Computed values

MoSnPtSe6 [P3m1] by rev-vdW-DF2 => theoretical VBM–CBM gap 0.00 eV
FeC6Si2N6 [P-3m1] by HSE => theoretical VBM–CBM gap 4.26 eV
C12F8N4S2 [C2/m] by HISS+SOC => theoretical VBM–CBM gap 1.29 eV
Ti10Zn8GaGe [I4/mmm] by HSE => theoretical VBM–CBM gap 0.00 eV
AlSc3O [Pm-3m] by HSE03 => theoretical VBM–CBM gap 0.00 eV
Ti2Al2O7 [C2/c] by r²SCAN => theoretical VBM–CBM gap 4.01 eV
Ru4Ag3InCo2 [Amm2] by HISS => theoretical VBM–CBM gap 0.00 eV
TiNiCa3O6 [R-3c], at the lattice parameters of Ca3NiMnO6 by r²SCAN => theoretical VBM–CBM gap 2.31 eV
LaSn [Cmcm] by GGA-PBEsol => theoretical VBM–CBM gap 0.00 eV
Rb2PtC6N6 [P-31m], on the lattice of K2PtC6N6 by r²SCAN => theoretical VBM–CBM gap 6.12 eV
ordered SnS1.5Se0.5 [P1] by r²SCAN+D3(BJ) => theoretical VBM–CBM gap 1.07 eV
Sn2Zn2SrBa [P-3m1], biaxially strained by -2.4% in the (0001) plane by HSE => theoretical VBM–CBM gap 0.00 eV